Calculated properties

reaction TiCpCl3* + H* → TiCl3* + CpH* on Si-terminated C49-TiSi2(021) (axes a < c < b) / harmonic transition-state theory on RPBE//rev-vdW-DF2 (remark: only an estimate, as no saddle converged) / 200 °C forward rate constant per site at unit coverages, log10(k/s⁻¹) -2.1 / 300 °C forward rate constant per site at unit coverages, log10(k/s⁻¹) 0.6 / 400 °C forward rate constant per site at unit coverages, log10(k/s⁻¹) 2.4
single Ir adatom at an Sb-substituted B-type step of Ir(111), with every second edge atom replaced by Sb / transition-state theory on RPBE with r2SCAN+rVV10's prefactor (remark: the same calculation in r2SCAN+rVV10 missed its lab check on barriers; the adatom is metastable, as it's lower once it enters or rearranges the surface; the added element's arrangement is assumed) / terrace diffusion hop rate per path at 25 °C 8.3e+06 s⁻¹ / terrace diffusion hop rate per path at 100 °C 1e+08 s⁻¹ / terrace diffusion hop rate per path at 250 °C 1.8e+09 s⁻¹ / terrace diffusion hop rate per path at 400 °C 8.7e+09 s⁻¹